DFT results

Crystal  System  Method  Remark  Result
WCl5 adsorbed on aminated monoclinic HfO2(001), with 3.8 bridging NH2 and 3.8 bridging OH per nm²  coverage 0.95 per nm², intact  r2SCAN+rVV10  partly dissociated, with a bond stretched by over 18%; the surface is metastable, as it has a lower form  E$_{def}$(surface) 2.29 eV; E$_{def}$(adsorbate) 3.57 eV; interaction energy between the distorted adsorbate and distorted surface -7.91 eV; nonlocal dispersion contribution to the adsorption energy -0.75 eV; ΔZPE_ads 0.04 eV; largest harmonic wavenumber of the adsorbed species 359 cm-1
gallium mononitride  N interstitial next to Sc incorporated on the Ga sublattice (N$_{i}$–Sc$_{Ga}$), charge +2, Cs symmetry, local vibrational mode: the 2nd highest of 3, in a phonon gap  r²SCAN  its lab check passed, but had no case like this  harmonic frequency ω 464 cm-1; ν̃_harm (¹⁴N → ¹⁵N at the defect's N) 456 cm-1; harmonic frequency with ¹⁵N substituted for ¹⁴N at an N site 1.18 Å from the defect N atom 458 cm-1